First-principles data

r2SCAN+rVV10 run on trigonal Pd3P2S8(0001) covered by tetragonal ScVO4(100) finished: work of separation W_sep = 0.142 J/m², d_min (film–substrate) = 2.91 Å, dipole potential step across the interface = 0.675 eV
r2SCAN+rVV10 run on P42/n Nb3Si(100) on Pm-3m Sr3BiN(100) (remark: this method failed a lab check: work of separation) finished: work of separation W_sep = 2.02 J/m²
r2SCAN+rVV10 run on P42/mnm RuO2(100) on P6/mmm NbB2(10-11), fit 2 finished: work of separation W_sep = 3.04 J/m², d_min (film–substrate) = 1.45 Å, Φ(RuO2) − Φ(NbB2) = 1.36 eV
r2SCAN+rVV10 run on cubic HfN(100) covered by cubic Rh(111) finished: work of separation W_sep = 3.97 J/m², d_min (film–substrate) = 2.60 Å, Φ(Rh) − Φ(HfN) = 3.06 eV
r2SCAN+rVV10 run on orthorhombic Mg2PN3(100) covered by tetragonal ZnF2(101) finished: work of separation W_sep = 2.10 J/m², d_min (film–substrate) = 1.88 Å, dipole potential step across the interface = 2.63 eV
r2SCAN+rVV10 run on cubic BaO(100) covered by cubic ZnS(110) finished: work of separation W_sep = 0.584 J/m², d_min (film–substrate) = 1.91 Å, dipole potential step across the interface = 1.99 eV
r2SCAN+rVV10 run on tetragonal AuI(001) covered by tetragonal ZnF2(100) finished: work of separation W_sep = 0.169 J/m², d_min (film–substrate) = 3.17 Å, dipole potential step across the interface = 0.127 eV
r2SCAN+rVV10 run on Pb(001) in contact with Ta2C(0001) finished: work of separation W_sep = 2.49 J/m², interfacial work of adhesion (bounded above by 2γ of the metal) = 0.933 J/m², angle of contact = 0 degrees, interfacial separation = 2.47 Å
r2SCAN+rVV10 run on Fm-3m NaF(100) on F-43m AlAs(110) finished: work of separation W_sep = 0.468 J/m², d_min (film–substrate) = 1.79 Å, dipole potential step across the interface = -2.11 eV
r2SCAN+rVV10 run on hexagonal AlN(10-10) covered by cubic Ta(110) (remark: this method failed a lab check: work of separation) finished: work of separation W_sep = 2.85 J/m²
r2SCAN+rVV10 run on cubic PbF2(111) covered by cubic Co(111) (remark: this method failed a lab check: work of separation) finished: work of separation W_sep = 0.844 J/m²
r2SCAN+rVV10 run on Pnma MoO3(100) on F-43m CdTe(110) finished: work of separation W_sep = 0.173 J/m², d_min (film–substrate) = 2.99 Å, dipole potential step across the interface = 0.870 eV
r2SCAN+rVV10 run on cubic In2O3(100) covered by monoclinic TiS3(101), fit 2 finished: work of separation W_sep = 0.785 J/m², d_min (film–substrate) = 1.94 Å, dipole potential step across the interface = -0.548 eV
r2SCAN+rVV10 run on P63/mmc Ru(0001) on P6422 TaSi2(0001) finished: work of separation W_sep = 5.78 J/m², d_min (film–substrate) = 2.48 Å, Φ(Ru) − Φ(TaSi2) = 0.818 eV
r2SCAN+rVV10 run on trigonal SrMg2As2(10-11) covered by orthorhombic ZnCl2(010) finished: work of separation W_sep = 0.779 J/m², d_min (film–substrate) = 2.32 Å, dipole potential step across the interface = 1.97 eV
r2SCAN+rVV10 run on W(110) in contact with CaWO4(001) (remark: this method failed a lab check: a work of adhesion's change between two substrates) finished: work of separation W_sep = 1.53 J/m², interfacial work of adhesion (bounded above by 2γ of the metal) = 1.53 J/m², angle of contact = 128 degrees
r2SCAN+rVV10 run on orthorhombic Pb2OClF(010) covered by cubic CsCl(100) finished: work of separation W_sep = 0.862 J/m², d_min (film–substrate) = 3.18 Å, dipole potential step across the interface = 0.140 eV
r2SCAN+rVV10 run on cubic AlSb(100) covered by cubic LaNi2(111), fit 4 (remark: this method failed a lab check: work of separation) finished: work of separation W_sep = 2.35 J/m²
r2SCAN+rVV10 run on cubic Ca4Al6O13(100) covered by cubic MgO(100), fit 2 finished: work of separation W_sep = 1.37 J/m², d_min (film–substrate) = 1.74 Å, dipole potential step across the interface = 1.31 eV
r2SCAN+rVV10 run on rhombohedral MgAl2Se4(0001) covered by hexagonal Pm(0001) (remark: this method failed a lab check: work of separation) finished: work of separation W_sep = 1.18 J/m²
r2SCAN+rVV10 run on P63mc BeO(11-20) on Fm-3m Mg2Si(110), fit 2 finished: work of separation W_sep = 0.313 J/m², d_min (film–substrate) = 2.37 Å, dipole potential step across the interface = -0.760 eV
r2SCAN+rVV10 run on cubic BAs(110) covered by tetragonal Ti5Si4(101), fit 2 (remark: this method failed a lab check: work of separation) finished: work of separation W_sep = 2.31 J/m²
r2SCAN+rVV10 run on cubic TiC(100) covered by cubic Au(100) finished: work of separation W_sep = 1.87 J/m², d_min (film–substrate) = 2.23 Å, Φ(Au) − Φ(TiC) = 0.507 eV
r2SCAN+rVV10 run on TiSi2(010) (Cmcm) covered by hexagonal WN(10-12), fit 2 finished: work of separation W_sep = 4.93 J/m², d_min (film–substrate) = 2.47 Å, Φ(WN) − Φ(TiSi2) = -0.861 eV